Calculated properties

Task: estimate the HISS result for Au on Hf's site in monoclinic HfO2 (P21/c) (net spin 1 μB at charge 0 and 0 μB at charge -1) (remark: one charge is never the lowest (negative U); the host also self-traps holes; such barriers missed their lab check, and real ones can be far lower).
Answer: activation barrier for capture of a hole at charge -1, Marcus model 0.01 eV

Q: What does DFT (r2SCAN) give for Au on Si's site next to interstitial H in diamond cubic Si (Fd-3m) (net spin 1 μB at charge +1 and 2 μB at charge 0) (remark: the spin is unsure; the carrier changes its orbital on the way; such barriers missed their lab check, and real ones can be far lower)?
A: The Marcus electron-capture barrier, q = +1 is 1.92 eV and the activation barrier for capture of a hole at charge 0, Marcus model is 0.00 eV.

Task: estimate the hybrid DFT (HSE06) result for As on O's site in beta-Ga2O3 (C2/m) (on the O site with 3 Ga neighbours at a mean 1.91 Å, net spin 0 μB at charge +1 and 1 μB at charge 0, in a metastable form at charge +1) (remark: a lower electronic state was found; one charge is never the lowest (negative U); one vibration describes it poorly; from an extrapolated curve; such barriers missed their lab check, and real ones can be far lower).
Answer: Marcus electron-capture barrier, q = +1 0.04 eV

Task: estimate the HISS result for a substitutional Cr impurity at the In site (CrIn) in bixbyite indium sesquioxide (on the In site with 6 O neighbours at a mean 2.18 Å, net spin 2 μB at charge +1 and 3 μB at charge 0, in a metastable form at charge +1) (remark: the host also self-traps holes; such barriers missed their lab check, and real ones can be far lower).
Answer: activation barrier for capture of a hole at charge 0, Marcus model 0.00 eV

Q: What does hybrid DFT (HSE06) give for a substitutional Te impurity at the O site (TeO) in α-quartz silicon dioxide (P3_221) (net spin 2 μB at charge +2 and 1 μB at charge +1, in a metastable form at charge +2) (remark: the carrier changes its orbital on the way; one vibration describes it poorly; such barriers missed their lab check, and real ones can be far lower)?
A: The Marcus electron-capture barrier, q = +2 is 2.13 eV, the classical hole-capture energy barrier from the crossing of the configuration-coordinate curves, initial charge +1 is 0.11 eV and the activation barrier for capture of a hole at charge +1, Marcus model is 0.01 eV.

Q: What does DFT (r2SCAN) give for Pt on Ga's site in wurtzite GaN (P63mc) (net spin 1 μB at charge +2 and 2 μB at charge +1) (remark: such barriers missed their lab check, and real ones can be far lower)?
A: The Marcus electron-capture barrier, q = +2 is 2.07 eV, the classical hole-capture energy barrier from the crossing of the configuration-coordinate curves, initial charge +1 is 0.07 eV and the activation barrier for capture of a hole at charge +1, Marcus model is 0.07 eV.

Q: What does HISS give for Ag in an interstitial position (Ag_{i}) in 4H-silicon carbide (P6_3mc) (net spin 1 μB at charge +2 and 0 μB at charge +1, in a metastable form at charge +1) (remark: such barriers missed their lab check, and real ones can be far lower)?
A: The activation barrier for capture of a hole at charge +1, Marcus model is 0.16 eV.

Q: What does DFT (r2SCAN) give for a N vacancy next to a substitutional Ge impurity at the Si site (VN–GeSi) in beta-silicon nitride (on the N site with 3 Si neighbours at a mean 1.74 Å, net spin 0 μB at charge -1 and 1 μB at charge -2, in a metastable form at charge -1) (remark: such barriers missed their lab check, and real ones can be far lower)?
A: The Marcus electron-capture barrier, q = -1 is 0.00 eV and the activation barrier for capture of a hole at charge -2, Marcus model is 2.39 eV.